{"compound": "aqueous-phase Ge–H bond breaking induced by NH2O⁻ in the GeH2(SiH3)–H cluster representing SiGe", "system": "associative pathway, 3 additional explicit waters, etchant concentration 1 mol/L", "method": "ωB97M-V/SMD//B3LYP-D4", "remark": "this method missed its lab check", "electronic energy of the reactant complex relative to the isolated reactants [kJ/mol]": -23.1, "electronic energy of TS1 (Ge–O bond formation) relative to the isolated reactants [kJ/mol]": 34.9, "adduct-intermediate electronic energy measured from the reactants at infinite separation [kJ/mol]": 24.7, "ΔE‡_elec (separated reactants → TS2, Ge–H bond rupture with H transfer) [kJ/mol]": 76.9, "relative electronic energy of the product complex (separated reactants set to zero) [kJ/mol]": -9.1}
{"compound": "the aqueous cleavage of the Al-N bond of AlF2(H2O)-NHAl(OH)2(H2O) (a cluster model of AlN) by HF with H3O⁺", "system": "3 further explicit waters, etchant at 1 mol/L, its parts already together, a path on which the metal first binds the new group", "method": "ωB97M-V/SMD//B3LYP-D4", "remark": "this method missed its lab check; includes the metal's uptake of water; the metal may hold too few waters; forms with a further bridge, which can be much lower, were left out", "electronic energy of the reactant complex relative to the isolated reactants [kJ/mol]": -145.2, "relative electronic energy of TS1 (Al–F formation and H transfer, separated reactants set to zero) [kJ/mol]": -135.9, "reaction intermediate electronic energy (bond not yet cleaved, incoming non-water group coordinated to the metal, zero at infinitely separated reactants) [kJ/mol]": -182.7, "E_el(TS2, Al–N cleavage) − E_el(separated reactants) [kJ/mol]": -114.4, "relative electronic energy of the product complex (separated reactants set to zero) [kJ/mol]": -237.2}
{"compound": "aqueous cleavage of the Si-H bond of Si(OH)-H on an edge of a ten-atom cage cut from silicon and capped with H, as on a (100) face (a cluster model of silicon) by HF2⁻ with NH4⁺", "system": "adduct-free direct pathway, 1 M etchant as a preformed complex, 3 added explicit waters", "method": "ωB97M-V/SMD//B3LYP-D4", "remark": "this method missed its lab check", "electronic energy of the reactant complex relative to the isolated reactants [kJ/mol]": -39.9, "relative electronic energy of the TS (Si-F formation, Si-H cleavage, 2 H transfers) vs. separated reactants [kJ/mol]": 48.7, "relative electronic energy of the product complex (separated reactants set to zero) [kJ/mol]": -105.7}
{"compound": "wet chemical oxidation of the Si-Ge bond in SiGe (cluster model Si(GeH3)(OH)F-GeH3) by aqueous H2O2", "system": "stepwise oxidation mechanism, 3 additional explicit waters, etchant concentration 1 mol/L", "method": "ωB97M-V/SMD//B3LYP-D4", "remark": "this method missed its lab check", "electronic energy of the reactant complex relative to the isolated reactants [kJ/mol]": -35.2, "relative electronic energy of TS1 (Si–O formation and H transfer, separated reactants set to zero) [kJ/mol]": -10.4, "adduct-intermediate electronic energy measured from the reactants at infinite separation [kJ/mol]": -13.6, "electronic energy of transition state 2 with respect to the isolated reactants, Ge-O formation, Si-Ge cleavage, O-O cleavage and H transfer [kJ/mol]": 27.6, "relative electronic energy of the product complex (separated reactants set to zero) [kJ/mol]": -519.5}
{"compound": "hydrolytic Si–N scission by the acid H3O⁺(aq) in a SiF3-NHSiH3 cluster representing silicon nitride", "system": "no extra explicit waters, [etchant] = 1 mol/L, by an associative mechanism", "method": "ωB97M-V/SMD//B3LYP-D4", "remark": "this method missed its lab check; with so few waters the separated reactants lie too high, so the etchant seems too reactive", "electronic energy of the reactant complex relative to the isolated reactants [kJ/mol]": -13.8, "electronic energy of TS1 (Si–O bond formation) relative to the isolated reactants [kJ/mol]": -13.4, "adduct-intermediate electronic energy measured from the reactants at infinite separation [kJ/mol]": -63.8, "electronic energy ΔE_el of the second TS (H transfer with rupture of the Si–N bond) referenced to the infinitely separated reactants [kJ/mol]": 39.3, "relative electronic energy of the product complex (separated reactants set to zero) [kJ/mol]": -116.0}
{"compound": "wet chemical oxidation of the Ga-As bond in GaAs (cluster model Ga(OH)2(H2O)-AsH2) by aqueous H2O2", "system": "stepwise oxidation mechanism, 6 additional explicit waters, etchant concentration 1 mol/L", "method": "ωB97M-V/SMD//B3LYP-D4", "remark": "this method missed its lab check; includes the metal's uptake of water; the metal may hold too few waters", "electronic energy of the reactant complex relative to the isolated reactants [kJ/mol]": -76.5, "electronic energy of the first transition state relative to the separated reactants (Ga-O forms, Ga-O breaks and 2 H transfers) [kJ/mol]": -19.1, "reaction intermediate electronic energy (bond not yet cleaved, incoming non-water group coordinated to the metal, zero at infinitely separated reactants) [kJ/mol]": -75.3, "relative electronic energy of the product complex (separated reactants set to zero) [kJ/mol]": -380.6}
{"compound": "oxidation of the Ge-Si linkage of the cluster GeH(SiH3)(OH)-SiH3, modelling SiGe, by aqueous CH₃COOOH in the presence of HF", "system": "1 mol dm⁻³ preassociated etchant, 3 further water molecules treated explicitly, oxidation in more than one elementary step", "method": "ωB97M-V/SMD//B3LYP-D4", "remark": "this method missed its lab check", "electronic energy of the reactant complex relative to the isolated reactants [kJ/mol]": -39.3, "TS1 electronic energy relative to infinitely separated reactants (Si-O bond forming, 3 H transfers) [kJ/mol]": 10.9, "electronic energy of the intermediate relative to separated reactants, bond intact [kJ/mol]": 4.6, "electronic energy of the second transition state relative to the separated reactants (Ge-O forms, Ge-Si breaks, O-O breaks and 3 H transfers) [kJ/mol]": 21.0, "relative electronic energy of the product complex (separated reactants set to zero) [kJ/mol]": -503.6}
{"compound": "W–O bond cleavage in WO2(OH)-OWO2OH (a cluster model of WO3) by Cl⁻ in aqueous solution", "system": "pathway with the entering group first bound to the metal, at 1 M etchant with 3 more explicit waters", "method": "ωB97M-V/SMD//B3LYP-D4", "remark": "this method missed its lab check; includes the metal's uptake of water; the metal may hold too few waters; forms with a further bridge, which can be much lower, were left out", "electronic energy of the reactant complex relative to the isolated reactants [kJ/mol]": -116.8, "electronic energy of TS1 (W–Cl bond formation) relative to the isolated reactants [kJ/mol]": -112.4, "reaction intermediate electronic energy (bond not yet cleaved, incoming non-water group coordinated to the metal, zero at infinitely separated reactants) [kJ/mol]": -126.8, "relative electronic energy of the product complex (separated reactants set to zero) [kJ/mol]": -79.3}